* O vacancy with added H near the amorphous SiO2/amorphous InGaZnO4 interface (model 2), 6.6 angstroms inside the InGaZnO4 (amorphous) from interface 1: DFT-HSE06 (remark: one site in one model; one charge is only metastable; the passivant doesn't stay bonded at the defect; the defect moves or rebonds away from this site; an unsure charge correction; its depth differs with its charge; this method missed its lab check) +3/+2 trap level above the valence band edge of amorphous InGaZnO4 5.15 eV